Calculated properties

## Lu2TiTa2Ru10Sn5(118) (I4/mmm, No. 139)
r²SCAN results
surface energy: 2.15 J/m²

## Os2TaAl(01-18) (P-3m1, No. 164)
r²SCAN results
surface energy: 3.00 J/m²

## MgFe2Ir4Al (P4/mmm), (112) surface
r²SCAN results
surface energy: 2.42 J/m²

## sodium zinc arsenate(10-10) (P63, No. 173)
r²SCAN results
surface energy: 0.80 J/m²

## rubidium cyanate(012) (Pbcm, No. 57)
r²SCAN+rVV10 results
surface energy: 0.29 J/m²

## Zr3V3C(111) (Fd-3m, No. 227)
GGA-PBEsol results
surface energy: 2.07 J/m²

## Mn3Cu4Si(20-21) (P-6m2, No. 187)
r²SCAN results
surface energy: 1.45 J/m²

## NbMoO4(210) (Pca21, No. 29)
r²SCAN+U results
surface energy: 1.38 J/m²

## ScWRe2C3(01-11) (P3m1, No. 156)
r²SCAN results
surface energy: 2.73 J/m²

## NaClF2(01-12) (R-3m, No. 166)
r²SCAN results
surface energy: 0.15 J/m²

## Mg3V7Si5O20(001) (C2/m, No. 12)
r²SCAN+U results
remark: may be polar
surface energy: 1.89 J/m²

## phosphorus(V) nitride(100) (Pnnm, No. 58)
r²SCAN results
surface energy: 1.24 J/m²

## Nb6Mn6ZnGaSi4(310) (C2/m, No. 12)
r²SCAN results
surface energy: 2.33 J/m²

## PtTiO4 (Cmmm), (110) surface
r²SCAN results
surface energy: 1.59 J/m²

## TcAs4(100) (P-1, No. 2)
r²SCAN results
remark: may be polar
surface energy: 0.91 J/m²

## TaPtCu(110) (Imm2, No. 44)
r²SCAN results
surface energy: 1.90 J/m²

## Li6SbH2I(221) (Fm-3m, No. 225)
r²SCAN+rVV10 results
surface energy: 0.50 J/m²

## LiMnP(010) (Pnma, No. 62)
r²SCAN results
surface energy: 0.87 J/m²

## PdGaAl(10-11) (R-3m, No. 166)
r²SCAN results
surface energy: 1.03 J/m²

## B2 VRu (Pm-3m), (110) surface
r²SCAN results
surface energy: 2.61 J/m²

## Fe3NiGe4(21-31) (R3, No. 146)
r²SCAN results
surface energy: 1.16 J/m²

## Nb15Al3Sn2(110) (P2/m, No. 10)
r²SCAN results
surface energy: 2.22 J/m²

## hexagonal chromium disilicide(0001), spin polarisation off
r²SCAN results
surface energy: 2.00 J/m²

## GdRuO4(102) (P-1, No. 2)
r²SCAN results
surface energy: 1.11 J/m²